DFT results

formula & system & theory & remark & result \\
\hline
Ti(CH₃)Cl₂ adsorbed on the Si-terminated C54 TiSi₂(111) surface & - & optB88-vdW//rev-vdW-DF2 & the same calculation in rev-vdW-DF2 missed its lab check; a pose that displaces a surface atom is lower & formation energy ΔEf with respect to solid titanium and gaseous CH₄, HCl and H₂ -2.90 eV \\
low-density a-InGaZnO₄ (5.53 g/cm³) with interstitial O & at a site where it rests at charge 0 as a peroxide ion, with O bonded to Zn at 2.05 Å, Zn at 2.05 Å, Zn at 2.35 Å, and O bonded to Zn at 2.14 Å, In at 2.20 Å, In at 2.26 Å, Fermi level at the conduction band minimum, against ½O2 & HSE06 hybrid DFT & a learned potential made the glass; not checked against measurements, and a related check on crystals missed; a single hole may be bound too weakly; one site in one model & E^f (q = -1) 0.28 eV \\
Ru(CH2CCH2) adsorbed on Ru(0001) & - & rev-vdW-DF2 & this method missed its lab check & ΔEf (vs. Ru(s), CH₄(g), H₂(g)) 3.52 eV \\
NH2N adsorbed on Ir(211) & - & r2SCAN+rVV10//rev-vdW-DF2 & the same calculation in rev-vdW-DF2 missed its lab check & E_form using NH₃ gas and H₂ gas as references 0.54 eV \\
Al(CH₃)Br(ads) on Mo(111) & - & RPBE//rev-vdW-DF2 & the same calculation in rev-vdW-DF2 missed its lab check & formation energy ΔEf with respect to solid aluminum and gaseous HBr, CH₄ and H₂ -2.34 eV \\
SiH2OC(CH3)(CHC(CH3)(O)) adsorbed on Ru/Si-terminated CsCl-type RuSi(110) & - & r2SCAN+rVV10//rev-vdW-DF2 & the same calculation in rev-vdW-DF2 missed its lab check & formation energy referenced to gas-phase CH₄, H₂O, SiH₄ and H₂ 3.61 eV \\
BCl(ads) on Rh(211) & - & rev-vdW-DF2 & this method missed its lab check & formation energy referenced to gas-phase BH₃, HCl and H₂ -3.17 eV \\
Co(cyclo[C(CHCH3)CHCHCHCH]) adsorbed on Al/Co-terminated CoAl(110) & - & RPBE//rev-vdW-DF2 & the same calculation in rev-vdW-DF2 missed its lab check; the program warned about an electronic state & ΔEf (vs. Co(s), CH₄(g), H₂(g)) 8.47 eV \\
SiClF₂/NiSi(010) (Ni/Si-terminated, axis convention b < a < c) & - & rev-vdW-DF2 & this method missed its lab check & formation energy referenced to gas-phase HF, SiH₄, HCl and H₂ -4.18 eV \\
SiCl₂CH₃* on the Ni-terminated δ-Ni₂Si(100) surface (axes b < a < c) & - & rev-vdW-DF2 & this method missed its lab check & formation energy referenced to gas-phase CH₄, SiH₄, HCl and H₂ -3.12 eV \\
SiH₂N(CH₃)₂(ads) on W(110) & - & r2SCAN+rVV10//rev-vdW-DF2 & the same calculation in rev-vdW-DF2 missed its lab check & formation energy referenced to gas-phase CH₄, NH₃, SiH₄ and H₂ -1.32 eV \\
SiH2F adsorbed on Si-terminated CoSi2(111) & - & rev-vdW-DF2 & this method missed its lab check & formation energy referenced to gas-phase HF, SiH₄ and H₂ -1.99 eV \\